Simulation summary

AlNSeBr3 (space group P21/c) | r²SCAN+rVV10 shifted to the HSE06 gap | refractive index at 589 nm (along b): 1.94 | refractive index at 589 nm (at 28° from a): 2.15 | refractive index at 589 nm (at 54° from c): 2.50
ZrW2O8 (space group Pmn21) | r²SCAN shifted to the HSE06 gap | refractive index at 589 nm (along a): 1.88 | refractive index at 589 nm (along b): 1.90 | refractive index at 589 nm (along c): 1.90
C4H12Cl4Se2Te (space group P2_1/c) | r²SCAN+rVV10 shifted to the HSE06 gap | refractive index at 589 nm (at 14° from c): 2.09 | refractive index at 589 nm (at 39° from a): 2.78 | refractive index at 589 nm (along b): 2.88
ordered Na0.5Li0.5NO3 (space group C2/c) | r²SCAN shifted to the HSE06 gap | refractive index at 589 nm (at 25° from c): 1.37 | refractive index at 589 nm (along b): 1.73 | refractive index at 589 nm (at 41° from a): 1.74
Rb2LiPdF6 (space group I4/mmm) | r²SCAN shifted to the HSE06 gap | refractive index at 589 nm (across c): 1.66 | refractive index at 589 nm (along c): 1.63
Fe3(P2O7)2 (space group P2_1/c) | r²SCAN+U shifted to the HSE06 gap | refractive index at 589 nm (along b): 1.74 | refractive index at 589 nm (perpendicular to the bc plane): 1.84 | refractive index at 589 nm (along c): 1.88
Ba2MgF6 (space group P2_1/c) | r²SCAN shifted to the HSE06 gap | refractive index at 589 nm (at 25° from c): 1.47 | refractive index at 589 nm (at 57° from a): 1.48 | refractive index at 589 nm (along b): 1.48
AgCuInGaTe4 (space group I-4) | r²SCAN+rVV10 shifted to the HSE06 gap | refractive index at 589 nm (across c): 3.89 | refractive index at 589 nm (along c): 3.87
SrSnSe2 (space group P2_1/c) | r²SCAN+rVV10 shifted to the HSE06 gap | refractive index at 589 nm (along b): 3.52 | refractive index at 589 nm (at 17° from c): 3.82 | refractive index at 589 nm (at 13° from a): 4.12
Zn2SnSe4 (space group I-4) | r²SCAN+rVV10 shifted to the HSE06 gap | refractive index at 589 nm (across c): 2.96 | refractive index at 589 nm (along c): 3.09
Na2TcF6 (space group P-3m1) | r²SCAN shifted to the HSE06 gap | refractive index at 589 nm (across c): 1.56 | refractive index at 589 nm (along c): 1.52
C18H14ClN3 (space group P-1) | r²SCAN+rVV10 shifted to the HSE06 gap | refractive index at 589 nm (at 41° from b): 1.65 | refractive index at 589 nm (at 27° from c): 1.94 | refractive index at 589 nm (at 51° from b): 2.26
ordered K1.5Na0.5BeF4 (space group P-3m1) | r²SCAN shifted to the HSE06 gap | refractive index at 589 nm (across c): 1.37 | refractive index at 589 nm (along c): 1.38
Rb2KSbF6 (space group R3) | r²SCAN shifted to the HSE06 gap | refractive index at 589 nm (across c): 1.55 | refractive index at 589 nm (along c): 1.53
C14H10N6O4Zn (space group Cc) | r²SCAN+rVV10 shifted to the HSE06 gap | refractive index at 589 nm (at 21° from a): 1.72 | refractive index at 589 nm (along b): 1.76 | refractive index at 589 nm (at 40° from c): 1.90
Ag3RuI2F6 (space group C2/m) | r²SCAN shifted to the HSE06 gap | refractive index at 589 nm (at 30° from a): 1.90 | refractive index at 589 nm (along b): 1.92 | refractive index at 589 nm (at 31° from c): 2.18